{"compound": "gas-phase ion-pair process e⁻ + (CF3)2CHOH → CF3CHOH⁺ + CF3⁻ + e⁻", "system": "parent molecule: hexafluoroisopropanol", "method": "CCSD(T)//ωB97X-D3(BJ)", "remark": "not checked against measurements", "thermochemical reaction threshold ΔE(0 K) [eV]": 10.30}
{"compound": "decomposition of adsorbed Al(Me-amd)(C2H5)2 to surface-bound Al(Me-amd)(C2H5) and C2H5 fragments over Al/Ir-terminated IrAl(110)", "system": "Me-amd: N,N'-dimethylacetamidinate", "method": "harmonic transition-state theory on r2SCAN+rVV10//rev-vdW-DF2", "remark": "the same calculation in rev-vdW-DF2 missed its lab check on barriers", "log10 of the forward rate constant in s⁻¹ at 200 °C": 12.7, "log10 of the forward rate constant in s⁻¹ at 300 °C": 12.7, "log10 of the forward rate constant in s⁻¹ at 400 °C": 12.8, "log10 of the site-normalized backward rate constant in s⁻¹ at unit coverages, 300 °C": 7.1, "base-10 logarithm of the reactive sticking coefficient at 300 °C": 0.0}